First-principles data

an O vacancy near the interface of SiO2 on GaN(1-100), 0.7 Å into the amorphous SiO2 from interface 1, total charge 0, reaction: the O vacancy + H2 → 2 H on its cations by RPBE (remark: one path at one site in one model; an end point may not be fully relaxed; the path dips below its end; the end differs between HSE06 and r2SCAN; not checked against measurements) -> final-state energy on the reaction path, measured from the unreacted neutral site and isolated H2 1.71 eV